Computed values

Task: estimate the DFT-r2SCAN result for one H trapped in an O vacancy in amorphous InGaZnO4 (charge: +1, H–Ga bond: 1.57 Å, nearest O to H: 2.77 Å) (remark: a learned potential made the glass; this method's wavenumbers just missed their lab check).
Answer: highest harmonic vibrational frequency of H 1809 cm⁻¹ and net atomic charge of H from Bader analysis -0.41 e

Task: estimate the ωB97M-V without VV10//ωB97X-D3(BJ) result for gaseous Mo(NtBu)Me (name: (tert-butylimido)(methyl)molybdenum) (remark: not checked against measurements).
Answer: orientationally averaged static electronic polarizability 19.0 Å³

Task: estimate the LAK result for hexagonal Lu5Ge3C (space group #193) (relaxed using the r2SCAN functional).
Answer: (ρ₀λ)_a, constant mean free path 53.6 ×10⁻¹⁶ Ω m², resistivity–mean free path product for transport along c, constant-λ approximation 14.0 ×10⁻¹⁶ Ω m² and constant-mean-free-path ρλ (harmonic mean over the three principal axes) 27.6 ×10⁻¹⁶ Ω m²

Q: What does PBE0-D3(BJ)//ωB97X-D3(BJ) give for gaseous W(O)Me (name: methyloxotungsten) (remark: the doublet is spin-contaminated, so the true gap may differ much)?
A: The electronic spin-state splitting E_doublet − E_quartet is 0.28 eV.

Q: What does HSE06 on r2SCAN+rVV10 geometries give for a free-standing (001) film of 4 cation layers cut from monoclinic (P21/c) Hf0.5Zr0.5O2 (Hf and Zr in alternate planes, in-plane lattice relaxed, with areas as cut, bare) (remark: not checked against measurements; the film left that phase as it relaxed, and what it became depends on the search)?
A: The slab energy in excess of the bulk crystal divided by the total area of both surfaces is 0.933 J/m2, the E − E(bulk monoclinic P21/c) is 387.5 meV per cation and the magnitude of the vacuum-level offset between the two faces is 0.00 eV.

Task: estimate the HSE06 ΔSCF on r2SCAN geometries result for the complex formed by a carbon-on-sulfur substitution and a carbon-on-sulfur substitution in 2H-WS2 (space group #194) (2H polytype, at the measured lattice, charge 0, atom: W with 2 C at 2.03 Å and 4 S at 2.40 Å, 2.0 Å from the defect) (remark: such values missed their lab check, which had only other elements).
Answer: ΔBE(W 4f) vs. defect-free bulk -0.42 eV

Task: estimate the transition-state theory on rev-vdW-DF2//r2SCAN+rVV10 result for the reaction SiH3CH3(g) → SiH2CH3* + H* (dissociative adsorption) at two bonded surface atoms (bare Si and bare Si) on otherwise H-covered Si(110) (1.25 nm² cell) (remark: r2SCAN+rVV10 missed its lab check on barriers).
Answer: log10 of the rate in s⁻¹ per unoccupied site for gas-phase reactant at 1 Torr crossing the barrier at 400 °C 1.2, log10 of the rate in s⁻¹ per unoccupied site for gas-phase reactant at 1 Torr crossing the barrier at 600 °C 1.3, log10 of the rate in s⁻¹ per unoccupied site for gas-phase reactant at 1 Torr crossing the barrier at 800 °C 1.4, log10 of the rate in s⁻¹ per unoccupied site for gas-phase reactant at 1 Torr crossing the barrier at 1000 °C 1.5, log₁₀ of the first-order rate constant for reaction from the adsorbed state, in s⁻¹, at 400 °C 9.2 and log₁₀ of the first-order rate constant for reaction from the adsorbed state, in s⁻¹, at 600 °C 9.9

Task: estimate the optB88-vdW//rev-vdW-DF2 result for the reaction CH3C* → CH3* + C* on Si-terminated TiSi(210) (axes b < c < a) (remark: not checked against measurements; the surface itself rearranges).
Answer: reaction energy for separately adsorbed reactants and products 0.86 eV

Task: estimate the LAK on r2SCAN geometries result for an O atom (bonded to 3 In and 1 Zn at 1.98 to 2.30 Å) in a-In–Ga–Zn–O with cation ratio In:Ga:Zn = 1:1:2 (pristine, quenched model 4) (remark: such values missed their lab check; a learned potential made the glass).
Answer: ¹⁷O NMR quadrupolar coupling parameter C_Q 3.09 MHz

Q: What does harmonic transition-state theory on r2SCAN+rVV10//rev-vdW-DF2 give for the reaction Co(CH3CH(CH3)NCHCNCH(CH3)CH3)(iPr-dad)* → Co(iPr-dad)* + CH3CH(CH3)NCHCNCH(CH3)CH3* on Co/Si-terminated CoSi(100) (iPr-dad: 1,4-diisopropyl-1,4-diazabutadiene) (remark: the same calculation in rev-vdW-DF2 missed its lab check on barriers; the energy of spin polarization is rev-vdW-DF2's; the saddle has no imaginary mode on a rigid slab; close to its periodic image, so may depend on the cell's size; the barrier may be too low, as DFT didn't follow the whole path; the slab's lower magnetic state isn't used)?
A: The log₁₀ of the forward rate constant k_f (s⁻¹) at 200 °C is 3.9, the log₁₀ of the forward rate constant k_f (s⁻¹) at 300 °C is 5.5, the log₁₀ of the forward rate constant k_f (s⁻¹) at 400 °C is 6.6 and the log10 of the reverse reaction rate per site in s⁻¹ at unit coverages and 300 °C is -1.7.

Q: What does HSE06-D3//r2SCAN+rVV10 give for atomic N adsorbed on AlN(0001), with NH2 on three in four of the top Al atoms and NH3 on the rest (coverage 1.00 per nm², reacted: N2H2 (with NH2 from the surface, on Al)) (remark: not checked against measurements; the slab has an unscreened polarization field; other products may be lower)?
A: The adsorption energy with surface reaction, referenced to the gas-phase molecule (exothermic negative) is -2.50 eV.

Task: estimate the RPBE result for Cu2 cluster on Pt(111) (best structure from the search, no reaction with the substrate) (remark: the same calculation in r2SCAN+rVV10 missed its lab check).
Answer: E_b/n relative to isolated adatoms (positive = attractive) 0.02 eV, E_detach (one atom to an isolated adatom) 0.05 eV, E_f/atom, referenced to the bulk metal 0.23 eV and average binding energy per atom of the supported cluster, free-atom reference (positive = bound) 2.81 eV